Computed values

Calculations on Zr3SiO in #63 with LDA yield a calculated E_gap of 0.00 eV.
With PBEsol, we obtain for ZnN2O6 in #205 (-0.8% [110] uniaxial strain) a calculated E_gap of 3.35 eV.